{"compound": "reaction MoCpN(CO)* → MoCp(CO)* + N* on Mo(110)", "method": "rev-vdW-DF2", "remark": "this method puts whole depositions too far uphill; close to its periodic image, so may depend on the cell's size", "reaction energy (each species adsorbed separately) [eV]": 0.50}
{"compound": "bare Ru(0001) surface", "system": "reaction Ta(NtBu)(NMe2)3 → Ta(NtBu)(NMe2)2* + NMe2* (Ta(NtBu)(NMe2)3 = (tert-butylimido)tris(dimethylamido)tantalum) at a full inhibitor layer of aniline (bound by aniline → C6H6N* + ½ H2; 1.9 per nm²), slab cell with a surface area of 1.57 nm²", "method": "rev-vdW-DF2//r2SCAN+rVV10", "remark": "not checked against measurements", "reaction energy (from the separated reactants to the adsorbed products) [eV]": -0.64}
{"compound": "OH-covered a-SiO2 with 4.1 OH nm⁻²", "system": "reaction O-H* + O-SiH2(NEt2)* → (O)2SiH2* + HNEt2 (later ligand exchange; following O-H* + SiH2(NEt2)2 → O-SiH2(NEt2)* + HNEt2; the grafted Si is bonded to one O of the surface), lateral cell area of 1.45 nm²", "method": "HSE06-D3(BJ)//r2SCAN+rVV10", "remark": "not checked against measurements; one patch of a glass that a learned potential made", "reaction energy (to the separated products, at the best site found) [eV]": 0.20}